Calculated properties

Nb1 Pt1 Si1 (space group P63mc, #186) by r²SCAN (remark: doubtful) → basal-plane ρe-ph at room temperature 151.9 μΩ-cm, c-axis electron-phonon resistivity at room temperature 174.1 μΩ-cm, λ 1.471, electron mean free path at room temperature 1.056 nm
Ba2NiCuAs2 (space group P-6m2) by r²SCAN (remark: doubtful) → basal-plane ρe-ph at room temperature 22.93 μΩ-cm, c-axis electron-phonon resistivity at room temperature 5660 μΩ-cm, λ 0.223, electron mean free path at room temperature 9.781 nm
Al2 Rh1 Ru2 Ti1 (space group P4mm, #99) by r²SCAN → basal-plane ρe-ph at room temperature 9.028 μΩ-cm, c-axis electron-phonon resistivity at room temperature 7.165 μΩ-cm, λ 0.167, electron mean free path at room temperature 18.55 nm
HfZrCu (space group I4mm) by r²SCAN → basal-plane ρe-ph at room temperature 28.57 μΩ-cm, c-axis electron-phonon resistivity at room temperature 41.46 μΩ-cm, λ 0.387, electron mean free path at room temperature 6.635 nm
Pt3Cd (space group P4/mmm), on the lattice of Pt3Au by r²SCAN → basal-plane ρe-ph at room temperature 10.45 μΩ-cm, c-axis electron-phonon resistivity at room temperature 28.66 μΩ-cm, λ 0.488, electron mean free path at room temperature 8.010 nm
Zr3Nb3Ir2 (space group R32), on the lattice of Ti3Nb3Ir2 by GGA-PBEsol → basal-plane ρe-ph at room temperature 25.76 μΩ-cm, c-axis electron-phonon resistivity at room temperature 24.82 μΩ-cm, λ 0.446, electron mean free path at room temperature 4.724 nm
Ti3Mo2Al (space group P4/mmm) by r²SCAN → basal-plane ρe-ph at room temperature 21.69 μΩ-cm, c-axis electron-phonon resistivity at room temperature 108.0 μΩ-cm, λ 0.781, electron mean free path at room temperature 3.238 nm
Ag2 Au1 Zn1 (space group I-4m2, #119), in the AuCu2Zn lattice by r²SCAN → basal-plane ρe-ph at room temperature 2.891 μΩ-cm, c-axis electron-phonon resistivity at room temperature 2.543 μΩ-cm, λ 0.202, electron mean free path at room temperature 30.32 nm
Au2 Ba1 Mg2 (space group I4/mmm, #139) by r²SCAN → basal-plane ρe-ph at room temperature 13.05 μΩ-cm, c-axis electron-phonon resistivity at room temperature 20.55 μΩ-cm, λ 0.284, electron mean free path at room temperature 11.72 nm
Ag1 Ba1 Ge2 Si1 (space group I4mm, #107) by GGA-PBEsol → basal-plane ρe-ph at room temperature 11.83 μΩ-cm, c-axis electron-phonon resistivity at room temperature 72.53 μΩ-cm, λ 0.337, electron mean free path at room temperature 12.03 nm
Co1 Ge1 Ta1 (space group P63mc, #186) by GGA-PBEsol (remark: doubtful) → basal-plane ρe-ph at room temperature 28.54 μΩ-cm, c-axis electron-phonon resistivity at room temperature 82.23 μΩ-cm, λ 0.305, electron mean free path at room temperature 51.43 nm
Pt3 Ru1 (space group P4/mmm, #123) by GGA-PBEsol → basal-plane ρe-ph at room temperature 8.495 μΩ-cm, c-axis electron-phonon resistivity at room temperature 12.53 μΩ-cm, λ 0.375, electron mean free path at room temperature 6.460 nm